Ba2Sr6Au (Fm-3m) was studied in r2SCAN, where its plasma frequency equals 1.64 eV, its root-mean-square Fermi velocity equals 2.11 ×10⁵ m/s and its figure of merit ρ0λ equals 43.4 ×10⁻¹⁶ Ω m².
BaSn5 (Immm) was studied in r2SCAN, where its plasma frequency equals 5.60 eV, its root-mean-square Fermi velocity equals 9.31 ×10⁵ m/s, its figure of merit ρ0λ equals 16.2 ×10⁻¹⁶ Ω m², its smallest intraband plasma frequency equals 3.51 eV, its largest principal value of ωp equals 6.45 eV and its best-axis ρλ equals 12.6 ×10⁻¹⁶ Ω m².
Within r2SCAN+U, Ni3(O2)4 (R-3) is found to have a plasma frequency of 2.53 eV, a root-mean-square Fermi velocity of 2.64 ×10⁵ m/s, a figure of merit ρ0λ of 21.2 ×10⁻¹⁶ Ω m², a smallest intraband plasma frequency of 2.53 eV, a largest principal value of ωp of 2.53 eV and a best-axis ρλ of 21.1 ×10⁻¹⁶ Ω m².
Within r2SCAN+rVV10, Sr3Rh2Pd2Sb4 (P-3m1) is found to have a plasma frequency of 4.27 eV, a root-mean-square Fermi velocity of 6.02 ×10⁵ m/s, a figure of merit ρ0λ of 18.5 ×10⁻¹⁶ Ω m², a smallest intraband plasma frequency of 0.43 eV, a largest principal value of ωp of 5.22 eV and a best-axis ρλ of 12.4 ×10⁻¹⁶ Ω m².
Within r2SCAN, Ru2GaB (Cmcm) is found to have a plasma frequency of 4.62 eV, a root-mean-square Fermi velocity of 5.61 ×10⁵ m/s, a figure of merit ρ0λ of 14.6 ×10⁻¹⁶ Ω m², a smallest intraband plasma frequency of 3.20 eV, a largest principal value of ωp of 5.60 eV and a best-axis ρλ of 10.5 ×10⁻¹⁶ Ω m².
Within r2SCAN, SrMg2Rh2B (P4/mmm) is found to have a plasma frequency of 3.90 eV, a root-mean-square Fermi velocity of 4.76 ×10⁵ m/s, a figure of merit ρ0λ of 17.5 ×10⁻¹⁶ Ω m², a smallest intraband plasma frequency of 3.65 eV, a largest principal value of ωp of 4.38 eV and a best-axis ρλ of 15.2 ×10⁻¹⁶ Ω m².
PrCo2In (Pmma) was studied in r2SCAN, where its plasma frequency equals 2.90 eV, its root-mean-square Fermi velocity equals 3.63 ×10⁵ m/s, its figure of merit ρ0λ equals 23.8 ×10⁻¹⁶ Ω m², its smallest intraband plasma frequency equals 2.35 eV, its largest principal value of ωp equals 3.65 eV and its best-axis ρλ equals 16.1 ×10⁻¹⁶ Ω m².
Within r2SCAN, Ba7Au4Zn (Cm) is found to have a plasma frequency of 1.86 eV, a root-mean-square Fermi velocity of 2.92 ×10⁵ m/s, a figure of merit ρ0λ of 44.1 ×10⁻¹⁶ Ω m², a smallest intraband plasma frequency of 1.74 eV, a largest principal value of ωp of 2.03 eV and a best-axis ρλ of 36.3 ×10⁻¹⁶ Ω m².
Within r2SCAN, La4Cu2Ag5 (P2/m) is found to have a plasma frequency of 3.36 eV, a root-mean-square Fermi velocity of 3.84 ×10⁵ m/s, a figure of merit ρ0λ of 17.6 ×10⁻¹⁶ Ω m², a smallest intraband plasma frequency of 3.08 eV, a largest principal value of ωp of 3.70 eV and a best-axis ρλ of 15.5 ×10⁻¹⁶ Ω m².
Within r2SCAN, CrCuAl2 (P4/mmm) is found to have a plasma frequency of 4.20 eV, a root-mean-square Fermi velocity of 5.95 ×10⁵ m/s, a figure of merit ρ0λ of 17.0 ×10⁻¹⁶ Ω m², a smallest intraband plasma frequency of 4.15 eV, a largest principal value of ωp of 4.22 eV and a best-axis ρλ of 15.6 ×10⁻¹⁶ Ω m².
Y3RhGe3 (C2/m) was studied in r2SCAN, where its plasma frequency equals 2.27 eV, its root-mean-square Fermi velocity equals 3.03 ×10⁵ m/s, its figure of merit ρ0λ equals 31.0 ×10⁻¹⁶ Ω m², its smallest intraband plasma frequency equals 2.10 eV, its largest principal value of ωp equals 2.54 eV and its best-axis ρλ equals 25.3 ×10⁻¹⁶ Ω m².
Within r2SCAN, Sc2Cd2C (R-3m) is found to have a plasma frequency of 4.14 eV, a root-mean-square Fermi velocity of 4.84 ×10⁵ m/s, a figure of merit ρ0λ of 15.1 ×10⁻¹⁶ Ω m², a smallest intraband plasma frequency of 3.38 eV, a largest principal value of ωp of 4.47 eV and a best-axis ρλ of 13.6 ×10⁻¹⁶ Ω m².
Within r2SCAN, LaAu2Sn3 (C2/m) is found to have a plasma frequency of 2.87 eV, a root-mean-square Fermi velocity of 5.15 ×10⁵ m/s, a figure of merit ρ0λ of 32.5 ×10⁻¹⁶ Ω m², a smallest intraband plasma frequency of 2.39 eV, a largest principal value of ωp of 3.10 eV and a best-axis ρλ of 28.4 ×10⁻¹⁶ Ω m².
Within r2SCAN, HfVGa (Imma) is found to have a plasma frequency of 2.32 eV, a root-mean-square Fermi velocity of 2.49 ×10⁵ m/s, a figure of merit ρ0λ of 25.1 ×10⁻¹⁶ Ω m², a smallest intraband plasma frequency of 1.65 eV, a largest principal value of ωp of 2.91 eV and a best-axis ρλ of 16.8 ×10⁻¹⁶ Ω m².
Within r2SCAN, Ca4Pt2N (I4/mmm) is found to have a plasma frequency of 2.84 eV, a root-mean-square Fermi velocity of 4.10 ×10⁵ m/s, a figure of merit ρ0λ of 29.3 ×10⁻¹⁶ Ω m², a smallest intraband plasma frequency of 1.93 eV, a largest principal value of ωp of 3.20 eV and a best-axis ρλ of 24.0 ×10⁻¹⁶ Ω m².
Ba3Pt7Sn2 (R-3m) was studied in r2SCAN, where its plasma frequency equals 3.48 eV, its root-mean-square Fermi velocity equals 5.34 ×10⁵ m/s, its figure of merit ρ0λ equals 22.9 ×10⁻¹⁶ Ω m², its smallest intraband plasma frequency equals 2.40 eV, its largest principal value of ωp equals 4.98 eV and its best-axis ρλ equals 12.0 ×10⁻¹⁶ Ω m².